Calculated properties

At the DFT (PBEsol) level, SrCaSn2O6 in I-42m shows a formation energy from the elements of -2.33 eV per atom.
According to SevenNet-0 (machine-learned potential), Sr2HfTiO6 in P4mm has a formation energy from the elements of -3.28 eV per atom.
At the MACE-MPA-0 (machine-learned potential) level, CrCS in Pmn21 (+1.6% biaxial strain in the (001) plane) (remark: doubtful: it relaxed to a cell whose proportions differ from the given one's by over 8%) shows an E_strained − E_unstrained of 2.430 meV per atom and a mean in-plane stress σ_∥ (positive = tensile) of 1.843 GPa.
According to DFT-LDA, CsSc3Au2Te6 in C2/m (+1.5% strain along [010], no Poisson relaxation) has an E_strained − E_unstrained of 1.150 meV per atom and an applied uniaxial stress (σ > 0 for tension) of 0.907 GPa.
At the DFT (PBEsol) level, InSc2N3 in P-3m1 shows a formation energy from the elements of -1.29 eV per atom.
At the PBE+U level, CrFe3O6 in R3 shows a largest atomic spin magnetic moment of 4.260 Bohr magnetons.
At the MACE-MPA-0 (machine-learned potential) level, NaLaTi2O6 (sodium lanthanum titanate) in Fm-3m shows a formation energy from the elements of -3.16 eV per atom.
According to PBE+D3(BJ), ZrSSe in C2/m (+0.75% uniaxial strain along [010]) has a lattice constant a of 13.31 Å, a unit-cell parameter b of 3.717 Å, a lattice constant c of 6.366 Å, a density of 4.810 g/cm3, a mean nearest-neighbour distance of 2.591 Å and a smallest first-neighbour distance of selenium of 2.676 Å.
According to revPBE, SnSi9 in I-4 has a harmonic average of the effective mass of holes over crystal directions of 0.208 m_0.
According to MACE-MPA-0 (machine-learned potential), HfTiN2 in P4/mmm (using the HfZrN2 cell parameters) has an arithmetic mean of the Voigt and Reuss shear moduli of 104.5 GPa, an aggregate Young's modulus Y (VRH) of 263.2 GPa, an elastic stiffness c11 of 328.0 GPa, an elastic stiffness c12 of 103.9 GPa, an elastic stiffness c13 of 116.5 GPa and an elastic stiffness c33 of 313.2 GPa.
At the DFT (PBE) level, Sc3Mn2Sn7 in Cmmm shows a formation energy from the elements of -0.10 eV per atom.
According to DFT (PBE), tetragonal zirconium trialuminide (pressurized to 4 GPa) has a calculated electronic band gap of 0.00 eV. As measured, ZrAl3 (tetragonal, I4/mmm) at ambient pressure has a band gap of 0 eV (a metal, no gap).